crystal  case  method  remark  vertical excitation energy from the defect level to the CBM, initial charge state -1 [eV]
monoclinic HfO2  Te dopant on an O site (Te_O), O site type: 3 × Hf at mean 2.08 Å, spin polarization 0 μB at q = 0 and 1 μB at q = -1  HISS  such values missed their lab check  1.49